Calculated properties

r²SCAN predicts that V36Rh17IrC18 (P-6m2) has a shear modulus of elasticity of 115 GPa and a tensile modulus of 301 GPa.
r²SCAN gives GeHfNi₂ (Cmcm, orthorhombic) a shear modulus of elasticity of 72 GPa and a tensile modulus of 191 GPa.
r²SCAN predicts that Cu₇F₄₈PbSb₈ (Fm3̄m, cubic) has a shear modulus of elasticity of 14 GPa and a tensile modulus of 38 GPa.
r2SCAN+U+rVV10 predicts that Cu5V2O10 (P-1) has a shear modulus of elasticity of 39 GPa and a tensile modulus of 98 GPa.
r²SCAN predicts that K₃Mn₂O₈ (R3̄m, rhombohedral) has a shear modulus of elasticity of 17 GPa and a tensile modulus of 43 GPa.
r²SCAN gives CuPS (Pnma, orthorhombic) a shear modulus of elasticity of 44 GPa and a tensile modulus of 113 GPa.
r2SCAN+rVV10 gives PaZr₂ (Cmcm, orthorhombic) a shear modulus of elasticity of 40 GPa and a tensile modulus of 106 GPa.
r2SCAN+rVV10 predicts that Cd₃FeSb₁₆Sn₈Zn₄ (I4̄, tetragonal) has a shear modulus of elasticity of 22 GPa and a tensile modulus of 58 GPa.
r2SCAN+U gives Sc11W12MoO48 (P2/m) a shear modulus of elasticity of 101 GPa and a tensile modulus of 263 GPa.
r2SCAN+rVV10 gives Ni2SnTe2 (P63/mmc) a shear modulus of elasticity of 27 GPa and a tensile modulus of 69 GPa.
r2SCAN+rVV10 gives As₂Pb₃ (R3̄m, rhombohedral) a shear modulus of elasticity of 23 GPa and a tensile modulus of 58 GPa.
r²SCAN gives Ca₂Pd₂Sb (C2/c, monoclinic) a shear modulus of elasticity of 26 GPa and a tensile modulus of 70 GPa.